First-principles data

compound  symmetry  case  functional  result
MgRu₂P  Fm3̄m  -  r2SCAN  cell volume per atom 13 A^3/atom
NdNi₂In  Pmma  -  r2SCAN  shear modulus of elasticity 38 GPa; Young modulus 100 GPa
LaW₄O₁₂  Im3̄m  -  PBEsol  shear modulus of elasticity 125 GPa; Young modulus 320 GPa
Tl₂SnO₃  Pnma  -  r2SCAN  crystallographic density Dx 9.10 g cm⁻³; signed distance to the hull of all other phases (positive above) -27 meV atom⁻¹; cohesive energy 3.95 eV atom⁻¹
Tb₂Ir₂Ge (001)  C2/c  -  r2SCAN  work function 3.2 eV
V₂Te₂O₉  Fdd2  bismuth incorporated on the tellurium sublattice (Bi_Te)  r²SCAN, against HSE06's band edges  donor ionisation energy (EC − ED) 2.56 eV; acceptor ionization energy 1.03 eV; distance of the deepest charge transition level from the closer band edge 1.03 eV
NiPd4Al  Cmmm  -  r2SCAN  crystallographic density Dx 10.18 g cm⁻³; signed distance to the hull of all other phases (positive above) 6 meV atom⁻¹; cohesive energy 4.55 eV atom⁻¹; electronic density of states at the Fermi level N(EF) 0.51 per eV per atom
Mn₃FeGa₄  P4/mmm  -  r2SCAN  crystallographic density Dx 7.52 g cm⁻³; signed distance to the hull of all other phases (positive above) 21 meV atom⁻¹; cohesive energy 3.40 eV atom⁻¹; electronic density of states at the Fermi level N(EF) 0.42 per eV per atom